{"formula": "perovskite SrTiO3 with 2 Y for Sr and 1 Sr vacancy in 8 formula units", "case": "lowest arrangement found, stress-free, space group Pmm2, pseudocubic axes a ≤ b ≤ c", "xc": "PBEsol on r2SCAN+rVV10 geometries", "remark": "this method missed its lab check", "high-frequency dielectric constant along a": 6.05, "high-frequency relative permittivity ε∞ in the b direction": 6.06, "c-axis electronic dielectric constant": 5.17}
{"formula": "bare (111) face of copper", "case": "bis(ethylcyclopentadienyl)ruthenium adsorbed on a full inhibitor layer of pyrrole (bound by pyrrole → C4H4N* + ½ H2; 4.0 per nm²), 1.48 nm² periodic slab model", "xc": "rev-vdW-DF2//r2SCAN+rVV10", "remark": "not checked against measurements", "ΔE_ads for the molecularly adsorbed state (negative = stable) [eV]": -0.93}
{"formula": "elementary step CH2CCHCCH2* → CH2CCH* + CH2C* on Al3Sc(111) with mixed Al/Sc termination", "xc": "r2SCAN+rVV10//rev-vdW-DF2", "remark": "not checked against measurements", "ΔE_rxn (species adsorbed separately) [eV]": 0.21}
{"formula": "non-crystalline In–Ga–Zn oxide with [In]:[Ga]:[Zn] = 2:2:1", "case": "Ga atom (neighbours O at 1.84, 1.85, 1.86 and 1.89 Å; nearest metal Ga at 2.97 Å; 2.32 Å from the defect) at interstitial H (charge +1; as a hydroxyl; nearest metals Ga at 2.3 Å, Zn at 2.6 Å, Ga at 2.9 Å, In at 3.1 Å and Ga at 3.2 Å)", "xc": "r2SCAN", "remark": "not checked against measurements; a learned potential made the glass; includes a lasting rearrangement of the glass; without the cell's charged background, about 0.2 eV higher per unit of positive charge; with the core hole its sign may differ", "Ga 1s binding energy shift in the initial-state approximation, relative to the Ga mean in the pristine film [eV]": 0.33, "initial-state contribution to the Ga 1s binding energy shift, referenced to the same atom with no defect present [eV]": 0.25}